{"compound": "TiN(001)/amorphous HfO2/TiN(001)", "system": "N atom (bonded to 6 Ti at 1.97 to 2.46 Å; 2.1 Å from the defect's centre; 4.0 Å into the electrode from the electrode's outer plane) at interstitial O (3.2 Å into the electrode from the electrode's outer plane) in a stack", "method": "r²SCAN", "remark": "one small model of the interface; the stack has a lower, rebuilt form", "net atomic charge of N from Bader analysis of the ground state [e]": -1.64}